monoclinic zirconia in P2₁/c, #14, interstitial copper; HSE; shortest Cu–O bond length, q = +3: 1.80 Å; shortest Cu–O bond length, q = +2: 1.90 Å; shortest Cu–O bond length, q = +1: 1.90 Å; shortest Cu–O bond length, q = -1: 1.95 Å